r²SCAN gives Cs2SnI3Cl3 (R3m) a density of 3.95 g/cm³, an energy above competing phases of 26 meV/atom and a cohesive energy of 2.78 eV/atom.